Simulation summary

Calculations on Heusler Cu$_{2}$GaSc with HSE06 yield an average DOS within approximately ±0.2 eV of the Fermi level of 0.249 states/eV per atom and a mean Fermi velocity ⟨v$_{F}$⟩ of 7.668 10⁵ m/s.
Calculations on a neutral N-site vacancy (next to 1 Ca, 3 Y and 2 Zr) in CaN$_{6}$Y$_{3}$Zr$_{2}$ [C2/m] (36-site supercell) with HSE03 yield an average DOS within approximately ±0.4 eV of the Fermi level of 0.157 states/eV per atom.
Calculations on Al$_{4}$Ca$_{2}$Pd$_{3}$Pt$_{3}$ [Cmmm] with HSE06 yield an atomic volume of 17.7 Å^3/atom.
With HSE06, we obtain for a neutral Cl-site vacancy in Cl$_{6}$Fr$_{2}$Si [Fm$\bar{3}$m] (relative to the pure elements, supercell of 36 atoms) (remark: doubtful: it includes the strain energy of another functional's geometry) a formation enthalpy of 2.81 eV.
With GGA-PBEsol, we obtain for Ni$_{3}$RhRu$_{4}$ [Imm2] an atomic volume of 12.4 Å^3/atom.
Calculations on the (001) surface of LaIn3Bi2 [C2/c] (9.2 Å film) with HSE06 (remark: doubtful: it includes the strain energy of another functional's geometry) yield a surface energy per unit area of 0.28 J/m^2.
Calculations on the AgInLa$_{4}$ (110) surface [P4/mmm] (8.3-Å-thick slab) with r²SCAN yield an average DOS within approximately ±0.2 eV of the Fermi level of 1.307 states/eV per atom.
Calculations on ordered Ge$_{0.5}$Si$_{3.5}$C [R3m] with r²SCAN yield an average DOS within approximately ±0.4 eV of the Fermi level of 0.074 states/eV per atom.
With LDA+SOC, we obtain for the CoCu$_{2}$Ni$_{3}$ (110) surface [P4mm] (3.5-Å-thick slab) a work function of 5.19 eV.
Calculations on AlAsGa$_{5}$P$_{5}$ [P1] with GGA-PBEsol yield a computed largest energy gap near the Fermi level of 0.510 eV and a computed HOMO-LUMO gap of 0.510 eV.
Calculations on a Sn atom occupying a Bi lattice site in BiCaCu [P6$_{3}$mc] (1 out of 8) with HSE06 (remark: doubtful: it includes the strain energy of another functional's geometry) yield a substitution energy of 0.38 eV.
Calculations on AlCo$_{2}$SbTa$_{2}$ [I$\bar{4}$2d] with HSE06 yield a computed largest energy gap near the Fermi level of 1.378 eV and a computed HOMO-LUMO gap of 1.378 eV.
With r²SCAN, we obtain for the (110) surface of Na3BrI2 [I4/mmm] (15.7 Å film) a surface energy per unit area of 0.12 J/m^2.
Calculations on AlAsGa$_{2}$P$_{2}$ [Pmm2] with HSE06 yield a computed largest energy gap near the Fermi level of 1.982 eV and a computed HOMO-LUMO gap of 1.982 eV.
With r²SCAN, we obtain for the FeZn$_{2}$ (001) surface [Cmcm] (4.2-Å-thick slab) a mean nearest-neighbor separation of 2.545 angstrom, a z$_{max}$ − z$_{min}$ of the slab's atomic positions of 2.554 angstrom and a minimum interatomic distance of 2.392 angstrom.
With HSE06, we obtain for Nb$_{8}$W [I4/mmm] (remark: doubtful: it includes the strain energy of another functional's geometry) a ΔH$_{f}$ of 0.00 eV/atom.
With GGA-PBEsol, we obtain for CrFe$_{8}$Ga$_{3}$ [P$\bar{1}$] (pair arrangement: intermediate) (remark: doubtful) a closest separation of the Cr atom pair of 3.460 angstrom.
With rev-vdW-DF2, we obtain for a sheet of Hf3TiTe8 [R-3m] (1 layer) a ΔH$_{f}$ of -0.73 eV/atom.
With GGA-PBEsol, we obtain for a Zn atom occupying a Co lattice site (site 4 of 4) in ordered CoGe$_{0.625}$Si$_{0.375}$ [R3] (1 out of 16) an average DOS within approximately ±0.4 eV of the Fermi level of 0.405 states/eV per atom.
With GGA-PBEsol, we obtain for a thin (111)-oriented layer of Al$_{2}$BIr$_{6}$ (film thickness ~9 Å, plane indexed on the ordered lattice) an average DOS within approximately ±0.2 eV of the Fermi level of 0.899 states/eV per atom.
With r²SCAN, we obtain for Si substituting for C (next to 2 Nb, 3 Ta and 1 Ti) in Ta3Nb2TiC6 [P-1] (1 in 12) an a-axis length of 3.196 angstrom, a b-axis length of 5.521 angstrom, a c-axis lattice parameter of 8.442 angstrom, a ⟨d⟩ from the doped site to its 6 NNs of 2.409 angstrom and an atomic volume change ΔΩ/Ω$_{0}$ of 4.232 %.
With r²SCAN, we obtain for the CaSb (11$\bar{2}$0) surface [R3m] (9.7-Å-thick slab) a surface energy per unit area of 0.75 J/m^2.
With HISS, we obtain for an As atom occupying a S lattice site (site 4 of 7) in Hf$_{3}$S$_{7}$TeZr [P3m1] (1 out of 28) an average DOS within approximately ±0.4 eV of the Fermi level of 0.119 states/eV per atom.
With HSE06, we obtain for the (010) surface of InAl3P2As2 [Cm] (6.0 Å film) a valence band maximum below the vacuum level of 5.86 eV.